DFT results

Crystal; Symmetry; lab value; Theory; Result
orthorhombic Fe2Ga; Cmmm; -; DFT (r2SCAN); "density 8.02 g/cm³; energy above competing phases 23 meV/atom; cohesive energy 4.16 eV/atom; states at Fermi level 0.44 per eV per atom"
Tm(OH)2Cl; Pnma; -; r2SCAN+D4; "density 5.84 g/cm³; energy above competing phases -46 meV/atom"
rhombohedral BaBiO3; R-3; BaBiO3 (orthorhombic): density = 7.88 g/cm³; DFT (r2SCAN); "density 7.90 g/cm³; cohesive energy 4.56 eV/atom"
fluorite-type CoSi2; Fm-3m; density = 4.9 g/cm³ (cubic, 298 K), cohesive energy = 341.1 kcal/mol (latent heat of sublimation); DFT (r2SCAN); "density 5.10 g/cm³; energy above competing phases -81 meV/atom; cohesive energy 5.08 eV/atom; states at Fermi level 0.32 per eV per atom"
cubic manganese gallate; Fd-3m; -; r2SCAN+U; "density 5.68 g/cm³; energy above competing phases -48 meV/atom"
tetragonal MnO15Pb5Ti4; P4; -; DFT (r2SCAN); "density 7.91 g/cm³; cohesive energy 5.51 eV/atom"
cubic La3Tl; Pm-3m; -; r2SCAN+rVV10; "density 8.08 g/cm³; energy above competing phases -7 meV/atom; cohesive energy 4.09 eV/atom; states at Fermi level 1.18 per eV per atom"
cubic silver iodide; Fm-3m; AgI (phase not stated): density = 5.67 g/cm³ (298 K); optB86b-vdW; "density 6.96 g/cm³; energy above competing phases 23 meV/atom"
monoclinic molybdenum trioxide; Pc; "MoO3 (orthorhombic, Pnma): density = 4.69 g/cm³; MoO3 (rhombic, Pnma): cohesive energy = 5.5367 eV per atom (0 K)"; DFT (r2SCAN); "density 4.47 g/cm³; energy above competing phases 5 meV/atom; cohesive energy 5.60 eV/atom"
orthorhombic CHf3N; Fddd; -; DFT (r2SCAN); "density 13.00 g/cm³; energy above competing phases -4 meV/atom; cohesive energy 7.64 eV/atom; states at Fermi level 0.34 per eV per atom"
monoclinic Al2O5Sn; Cm; -; DFT (r2SCAN); "density 4.32 g/cm³; cohesive energy 5.73 eV/atom"
TlLaIn4I4Br4; I-4; -; DFT (r2SCAN); "density 5.20 g/cm³; energy above competing phases 60 meV/atom; cohesive energy 2.91 eV/atom"
tetragonal zirconia; P42/nmc; "density = 6.1 g/cm³ (tetragonal); ZrO2 (phase not stated): cohesive energy = 7.573 eV per atom (heats of formation)"; DFT (r2SCAN); "density 6.03 g/cm³; energy above competing phases 27 meV/atom; cohesive energy 7.51 eV/atom"
orthorhombic Co2FeSi6; Cmcm; -; DFT (r2SCAN); "density 5.01 g/cm³; energy above competing phases 44 meV/atom; cohesive energy 5.00 eV/atom; states at Fermi level 0.34 per eV per atom"
LaNiBi; F-43m; -; DFT (r2SCAN); "density 8.96 g/cm³; energy above competing phases 115 meV/atom; cohesive energy 4.38 eV/atom"
hexagonal Cs4Cu6O5; P-62c; -; r2SCAN+U; "density 5.11 g/cm³; energy above competing phases 34 meV/atom"
trigonal Cs2H3Rb; P-3m1; -; DFT (PBEsol); "density 3.98 g/cm³; energy above competing phases 32 meV/atom"
La2Ti4O11; P63; -; DFT (r2SCAN); "density 5.50 g/cm³; energy above competing phases 103 meV/atom; cohesive energy 6.84 eV/atom"
rhombohedral Ca2LiMg3; R-3m; -; DFT (r2SCAN); "density 1.58 g/cm³; energy above competing phases -1 meV/atom; cohesive energy 1.92 eV/atom; states at Fermi level 0.64 per eV per atom"
Hf3NbN4; Cmmm; -; DFT (r2SCAN); "density 12.45 g/cm³; cohesive energy 7.29 eV/atom; states at Fermi level 0.352 per eV per atom"
tetragonal InNb5Zr2; P4/mmm; -; DFT (r2SCAN); "density 8.02 g/cm³; energy above competing phases 36 meV/atom; cohesive energy 5.84 eV/atom; states at Fermi level 1.13 per eV per atom"
orthorhombic Al8GeSc3; Pmmm; -; DFT (r2SCAN); "density 3.43 g/cm³; energy above competing phases 30 meV/atom; cohesive energy 4.18 eV/atom; states at Fermi level 0.31 per eV per atom"
hexagonal AlN2SiTi4; P-6m2; -; DFT (r2SCAN); "density 4.50 g/cm³; cohesive energy 5.87 eV/atom; states at Fermi level 0.459 per eV per atom"
Cs2Pd3PtSe6; R-3m; -; r2SCAN+rVV10; "density 6.28 g/cm³; energy above competing phases 4 meV/atom; cohesive energy 3.83 eV/atom"
monoclinic B5O26P6PdV; P2; -; DFT (r2SCAN); "density 3.00 g/cm³; energy above competing phases 47 meV/atom; cohesive energy 5.76 eV/atom"
orthorhombic LaLiO6Pt2; Pmn21; -; DFT (r2SCAN); "density 9.00 g/cm³; energy above competing phases 123 meV/atom"
monoclinic Mo2O6Sn; P21/c; -; r2SCAN+U; "density 6.37 g/cm³; energy above competing phases 24 meV/atom"
cubic zirconium monoarsenide; Fm-3m; -; r2SCAN+rVV10; "density 6.84 g/cm³; energy above competing phases 63 meV/atom; cohesive energy 5.81 eV/atom; states at Fermi level 0.50 per eV per atom"
Hf5AuBi2; Pnma; -; r2SCAN+rVV10; "density 14.22 g/cm³; energy above competing phases 52 meV/atom; cohesive energy 5.59 eV/atom; states at Fermi level 0.63 per eV per atom"
GeSeS; I-42d; GeSeS (β): density = 3.6 g/cm³ (after shock compression); DFT (PBEsol); "density 2.03 g/cm³; energy above competing phases 24 meV/atom"
cubic O3RaTa; Pm-3m; -; DFT (r2SCAN); "density 10.68 g/cm³; energy above competing phases 59 meV/atom; cohesive energy 6.62 eV/atom; states at Fermi level 0.24 per eV per atom"
monoclinic LuNdO6Sc2; P21/m; -; DFT (r2SCAN); "density 6.73 g/cm³; energy above competing phases 34 meV/atom"